{"compound": "bare TiN(100)", "system": "Mo(CO)6 adsorbed on a full inhibitor layer of hexafluoroacetylacetone (enol) (bound by Hhfac → C5HO2F6* + ½ H2; 2.8 per nm²), 1.78 nm² cell", "method": "rev-vdW-DF2//r²SCAN+rVV10", "remark": "not checked against measurements; its electronic state is in doubt", "E_ads of the molecule (negative = bound) [eV]": -0.33}